DFT results

formula	space group	method	remark	energy of mixing from ZrSn2Se6 and ZrMo2Se6 in the P-31c structure [meV/atom]
trigonal ZrSnMoSe6	P-31c	r²SCAN+rVV10	doubtful: it includes the strain energy of another functional's geometry	29.61